Simulation summary

## C interstitial at the asymmetric 86° (8 -9 1 5)/(4 -3 -1 -15) grain boundary in hcp Ru, number 53 of 84 candidate sites, most stable first, ranked by a machine-learned force field, solute areal density 0.97 nm⁻²
RPBE results
remark: not checked against measurements
energy of segregation from the most favorable bulk Ru site (negative for exothermic segregation): -0.33 eV